Simulation summary

| Crystal | Space group | System | Theory | Remark | net magnetic moment μ [μ_B/atom] |
|---|---|---|---|---|---|
| Fe3Ag3Sb2 | P4mm | - | PBE | - | 0.86 |
| Ti2VS4Se2 | - | 2D sheet | PBE | - | 0.13 |
| cubic potassium hexabromorhenate(IV) | Fm-3m | - | AM05 | not the ground state | 0.33 |
| tetragonal Ru2Co2Cu3Al7 | P4mm | (001)-plane biaxial strain: +1.6% | PBE | - | 0.02 |
| orthorhombic HfV3N4 | Cmmm | - | r2SCAN | doubtful | 0.24 |
| NdTe | Fm-3m | - | LDA | - | 1.93 |
| trigonal Mo3VS7Se | P3m1 | (0001)-plane biaxial strain: -1% | HSE06 | - | 0.08 |
| orthorhombic Ru2CoRh | Pmm2 | - | r2SCAN | not the ground state | 0.48 |